DFT results

Sc4SbS2 (Cmcm, #63) (biaxial ε_∥ = -4.5%, (001) plane) was studied in vdW-DF-cx, where its mean density of states in a window of roughly ±0.4 eV centred on E_F equals 0.581 states/eV per atom. Ga2Sb4N3P3 (P3m1, #156) was studied in r²SCAN+SOC, where its mean density of states in a window of roughly ±0.4 eV centred on E_F equals 0.349 states/eV per atom. Pd2AuCuSn4 (P-3m1, #164) was studied in r2SCAN, where its mean density of states in a window of roughly ±0.4 eV centred on E_F equals 0.327 states/eV per atom. Within HSE06, NbW2Al (P4/mmm, #123) (P4/mmm configuration, 67% heteroatomic pairs) is found to have a mean density of states in a window of roughly ±0.4 eV centred on E_F of 0.541 states/eV per atom. Within rMS-RPBEl, Fe2IrZn (Cmmm, #65) (up-up-down magnetic order) is found to have a mean density of states in a window of roughly ±0.4 eV centred on E_F of 0.761 states/eV per atom, a spin polarization near E_F of -13.08 %, a largest local magnetic moment (spin contribution) of 2.700 μB and a total energy with respect to the ferromagnetically initialised state of 58.73 meV per Fe atom. Within rMS-RPBEl, Ba3RuSb2O6 (P-3m1, #164) is found to have a mean density of states in a window of roughly ±0.4 eV centred on E_F of 0.311 states/eV per atom. Within PBEsol, Ti9Al3C2N (P-3m1) (-3.6% biaxial strain in the (10-10) plane) is found to have a mean density of states in a window of roughly ±0.4 eV centred on E_F of 0.693 states/eV per atom, a strain-induced change in total energy of 37.01 meV atom⁻¹ and an average in-plane normal stress (+ tensile, − compressive) of -12.17 GPa. Ca2IrO4 (P4/mmm, #123) was studied in PBEsol, where its mean density of states in a window of roughly ±0.4 eV centred on E_F equals 0.703 states/eV per atom. Ti2Re2S3Te5 (P3m1, #156) was studied in r²SCAN+rVV10, where its mean density of states in a window of roughly ±0.4 eV centred on E_F equals 0.536 states/eV per atom and its spin polarization near E_F equals 16.89 %. NbWTe5 (P21/m, #11) was studied in r²SCAN+rVV10, where its mean density of states in a window of roughly ±0.4 eV centred on E_F equals 0.370 states/eV per atom. Within r²SCAN+rVV10, IrSn4 (P3121, #152) is found to have a mean density of states in a window of roughly ±0.4 eV centred on E_F of 0.234 states/eV per atom. Within PBEsol, Ti5Co6Ni (Immm) (at 1.5 GPa) is found to have a mean density of states in a window of roughly ±0.4 eV centred on E_F of 0.802 states/eV per atom. Within LDA, Ag6BiSbO8 (R3, #146) is found to have a mean density of states in a window of roughly ±0.4 eV centred on E_F of 0.385 states/eV per atom. Within r²SCAN+D3(BJ), TiS2 (Pa-3, #205) is found to have a mean density of states in a window of roughly ±0.4 eV centred on E_F of 0.488 states/eV per atom, an isotropic shear modulus μ (Hill approximation) of 45.88 GPa, a Young's modulus (Voigt–Reuss–Hill average) of 121.5 GPa, an energy relative to the C2/m phase of 108.1 meV atom⁻¹, a Poisson's ratio from the Hill-averaged bulk and shear moduli of 0.324 and a polycrystalline longitudinal elastic wave velocity v_l of 7.100 km/s. Fe7Pt2Co5 (P4/mmm, #123) (at 6 GPa) was studied in PBEsol, where its mean density of states in a window of roughly ±0.4 eV centred on E_F equals 0.853 states/eV per atom, its spin polarization near E_F equals -49.55 % and its largest local magnetic moment (spin contribution) equals 2.719 μB. ZrFe6P4 (P-6m2, #187) was studied in r2SCAN, where its mean density of states in a window of roughly ±0.4 eV centred on E_F equals 0.580 states/eV per atom. Within r²SCAN+rVV10, Mg2Ga (P-62c) is found to have a mean density of states in a window of roughly ±0.4 eV centred on E_F of 0.313 states/eV per atom. Within AM05, Ba3PtPd8 (R-3m, #166) (in the unit cell of Ca3PtPd8) is found to have a mean density of states in a window of roughly ±0.4 eV centred on E_F of 0.594 states/eV per atom. RhCo3Ni2Ga6 (I4/mmm, #139) (biaxial ε_∥ = +1.5%, (110) plane) was studied in r2SCAN, where its mean density of states in a window of roughly ±0.4 eV centred on E_F equals 0.344 states/eV per atom, its spin polarization near E_F equals 9.15 %, its largest local magnetic moment (spin contribution) equals 1.184 μB, its strain-induced change in total energy equals 3.278 meV atom⁻¹ and its average in-plane normal stress (+ tensile, − compressive) equals 2.857 GPa. CaBi4O6Br2 (I4/mmm) was studied in r2SCAN, where its mean density of states in a window of roughly ±0.4 eV centred on E_F equals 0.118 states/eV per atom. Nb3PtS8 (P-3m1, #164) was studied in r²SCAN+D3(BJ), where its mean density of states in a window of roughly ±0.4 eV centred on E_F equals 0.425 states/eV per atom. CaCu2O3 (Pmmn, #59) was studied in r2SCAN, where its mean density of states in a window of roughly ±0.4 eV centred on E_F equals 0.278 states/eV per atom. Mg2Y2Rh4SnSi3 (P1, #1) was studied in r²SCAN+SOC, where its mean density of states in a window of roughly ±0.4 eV centred on E_F equals 0.422 states/eV per atom. Within LDA, NbTe2 (P63/mmc) is found to have a mean density of states in a window of roughly ±0.4 eV centred on E_F of 0.665 states/eV per atom. Within PBEsol, SnPt3S4Se4 (P3m1, #156) (at 2 GPa) is found to have a mean density of states in a window of roughly ±0.4 eV centred on E_F of 0.190 states/eV per atom. Pd4Ni4Si3Ge (I4mm) was studied in r2SCAN, where its mean density of states in a window of roughly ±0.4 eV centred on E_F equals 0.178 states/eV per atom, its isotropic shear modulus μ (Hill approximation) equals 72.92 GPa, its Young's modulus (Voigt–Reuss–Hill average) equals 194.4 GPa, its elastic stiffness constant C11 equals 310.4 GPa, its elastic stiffness constant C12 equals 102.8 GPa and its elastic stiffness constant C13 equals 146.0 GPa. Within PBEsol, La6GeTe3S2 (C2/m, #12) (ε_[010] = +1.2%, uniaxial) is found to have a mean density of states in a window of roughly ±0.4 eV centred on E_F of 0.482 states/eV per atom, a strain-induced change in total energy of 0.889 meV atom⁻¹ and a uniaxial stress σ (positive in tension) of 0.774 GPa. Within PBEsol, Hf2TiVO8 (Pmmm) (remark: doubtful) is found to have a mean density of states in a window of roughly ±0.4 eV centred on E_F of 0.293 states/eV per atom. Within MS1, MnAl2Ge (Cmcm, #63) (↑↓↑↓ spin stacking of (001) planes) is found to have a mean density of states in a window of roughly ±0.4 eV centred on E_F of 0.257 states/eV per atom, a largest local magnetic moment (spin contribution) of 1.482 μB and a ΔE vs. FM start of -60.52 meV per Mn atom. Within PBEsol, Mn2IrCo2PdGa2 (P4mm, #99) is found to have a mean density of states in a window of roughly ±0.4 eV centred on E_F of 0.539 states/eV per atom, a spin polarization near E_F of 38.44 %, a largest local magnetic moment (spin contribution) of 3.323 μB and an energy relative to the P-4m2 ordering of 60.82 meV atom⁻¹. Zr3NbMg2C2 (P-6m2, #187) was studied in OFR2, where its mean density of states in a window of roughly ±0.4 eV centred on E_F equals 0.678 states/eV per atom. MnFe2PdNi2 (Pmmm, #47) (at 3 GPa) was studied in PBEsol, where its mean density of states in a window of roughly ±0.4 eV centred on E_F equals 0.966 states/eV per atom and its largest local magnetic moment (spin contribution) equals 2.836 μB.